DFT results

compound	symmetry	functional	cell volume per atom [Å^3/atom]
Sn6Se3S2	C2/m	DFT-PBEsol	25
RuNb2	Fmmm	optB86b-vdW	17
CoMnNbHf	F-43m	DFT-PBEsol	14
Ni2MoSi3	Pmc21	DFT-r2SCAN	13
Zn2AgAu2Sr	P-3m1	SevenNet-l3i5 (machine-learned potential)	21
Ag3Pd3Cd2	Fmmm	DFT-PBEsol	16
PtPd3La4Ge4N4	I-42m	DFT-PBEsol	17
Hf3NbC2Si2	P3m1	PET-OMat-S (machine-learned potential)	15